Crystal	Space group	Functional	Sommerfeld coefficient γ in r2SCAN [mJ/(mol K²)]
Mo7Tc	P4/mmm	r²SCAN with the coupling to phonons	31.74